monoclinic AlGa4InSb6 (No. 3), neutral V_Sb (next to 4 Ga), 24-atom host supercell by DFT (PBEsol) => computed energy separation between the highest filled and lowest empty states 0.000 eV
Cd5ZnSe2Te4 (P3m1), Sb substituting for Te (site 2 of 4), 1 in 16 by r²SCAN0 => computed energy separation between the highest filled and lowest empty states 0.000 eV
orthorhombic Al2Ga2N3P (No. 35) by DFT (PBEsol) => computed energy separation between the highest filled and lowest empty states 0.178 eV
rhombohedral Pb2ScLiO6 (No. 146) by PBE0 => computed energy separation between the highest filled and lowest empty states 3.064 eV